Calculated properties

HSE06 hybrid DFT gives a N-site vacancy complexed with O replacing N in beta-Si3N4 (charge +1, spin 1/2, on the N site with 3 Si at a mean 1.73 Å and the N site with 3 Si at a mean 1.74 Å, about Cs symmetry, nucleus: N with 3 Si at 1.75 to 1.77 Å, 3.89 Å from the atom with the most spin) (remark: this charge is never the stable one) an isotropic ¹⁴N hyperfine coupling a of 2.73 MHz, an axial ¹⁴N hyperfine coupling b (A∥ = a + 2b) of 0.30 MHz, a quadrupole coupling eQVzz/h of ¹⁴N of -2.55 MHz, a field-gradient asymmetry η of 0.29, a net spin on the atom (in its Voronoi cell) of 0.003 electrons and a net s spin on the atom (in its PAW sphere) of 0.001 electrons.